Computed values

crystal & system & functional & shortest Cu-W distance [Å] & Bader charge of the Cu solute [e] & expansion normal to the boundary, relative to the clean one [Å] \\
\hline
bcc W Σ5 (310)[001] symmetrical tilt grain boundary containing Cu & on W sites, solute coverage 1.26 atoms/nm² & DFT (r2SCAN) & 2.55 & -0.40 & -0.04 \\